{"compound": "Ba2IrNiO6", "space_group": "Fm-3m", "system": "+3% biaxial strain in the (001) plane, other dimensions held", "method": "PET-OMat-S (machine-learned potential)", "frequency of the lowest Γ-point optical mode (negative values denote imaginary frequencies) [cm^-1]": 61.06}